Computed values

cubic SrTiO3 (space group Pm-3m), Co on Sr's site by HSE06 (remark: not converged with the cell's size; less sure for a partly filled d or f shell; a charge may not be stable; the host's gap is unsure; this method missed its lab check) → E(+3/+2) - E_VBM 0.09 eV, E_CBM - E(+3/+2) 3.24 eV